| crystal | functional | remark | result |
|---|---|---|---|
| crystalline HfRe/HfO₂ interface, with 2 interfacial O atoms per nm² | r²SCAN | a learned potential made the glass | work function of the parted electrode 4.173 eV; unrelaxed work of separation 3.937 J/m² |
| largely disordered PbPt/HfO₂ interface, with 4.5 interfacial O atoms per nm² | r²SCAN | a learned potential made the glass | work function of the parted electrode 4.911 eV |